* β-ZrF4(100), reaction Zr(CH3)3* + F* + Al(CH3)3(g) → Zr(CH3)4* + AlF(CH3)2(g) at a top Zr atom (originally bonded to 6 F), 1.54 nm² cell: ωB97M-V//r2SCAN+rVV10 (remark: not checked against measurements) ΔE_uptake of the ligand 1.02 eV
* fluorinated α-Al2O3(0001), with 10.2 F per nm², reaction Al* + F* + Sn(acac)2(g) → Al(acac)* + SnF(acac)(g) at a top Al atom (originally bonded to 3 F and 3 O), in a rebuilt form of the surface, 1.37 nm² cell: rev-vdW-DF2//r2SCAN+rVV10 (remark: not checked against measurements; the starting site has a lower form; the surface has many rebuilt forms, and lower ones may exist) ΔE_uptake of the ligand -1.72 eV